First-principles data

a-InGaZnO (In:Ga:Zn = 3:2:1), Ga atom (bonded to 4 O; 2.95 Å from the defect) (the lower in coupling of 2 such) at an O vacancy (charge +2; the missing O was bonded to 1 In and 2 Ga; nearest metals Ga at 1.7 Å, In at 2.3 Å, Ga at 2.9 Å, Ga at 3.0 Å and In at 3.5 Å); LAK on r2SCAN geometries (remark: such values missed their lab check; a learned potential made the glass; the sign means little, as η is near 1); ⁷¹Ga C_Q -13.0 MHz